Simulation summary

Crystal & Functional & d$_{min}$(C–Rh), adsorbate C to surface Rh [angstrom] & Maximum C-C bond length within the adsorbate [angstrom] & Adsorbate C–H bond length [angstrom] \\
\hline
c-CCCCHCHCH/Rh(100) & rev-vdW-DF2 & 1.97 & 1.43 & 1.09 \\